silicon vacancy near the interface of SiO$_{2}$ with the (001) surface of relaxed Si$_{0.5}$Ge$_{0.5}$, 1.8 Å into the Si0.5Ge0.5 from interface 2, at a site bonded to 1 Ge + 1 O + 2 Si; DFT-HSE06 (remark: one site in one model; one charge is only metastable; the defect moves or rebonds away from this site; includes a wider rearrangement of the stack; this method missed its lab check); Fermi level position above the Si$_{0.5}$Ge$_{0.5}$ VBM where the stable charge state changes between +2 and +1 -0.31 eV; trap level (+2/+1) below E$_{C}$ of Si$_{0.5}$Ge$_{0.5}$ 1.24 eV; thermodynamic transition level ε(+2/+1) relative to the valence band maximum of amorphous SiO$_{2}$ 3.94 eV; trap depth below the conduction band of amorphous SiO$_{2}$, +2/+1 transition 3.53 eV